DFT results

gaseous PtMe3(OH), name: hydroxotrimethylplatinum by ωB97X-D3(BJ) → largest ∠C–Pt–O 141 degrees